r²SCAN run on orthorhombic BeGeAs₂ (Pca2₁), (320)-oriented surface finished: surface energy = 0.94 J/m²
r2SCAN+rVV10 run on trigonal thulium oxysulfide (P3̄m1) finished: shear modulus μ = 78.4 GPa, Young's modulus E = 199 GPa
r²SCAN run on GaZr4N3 (P63/mmc), (10-12) surface finished: work function = 3.05 eV
r²SCAN run on rhombohedral Sc₃HfC₂ (R3̄m) finished: E_form = -0.61 eV per atom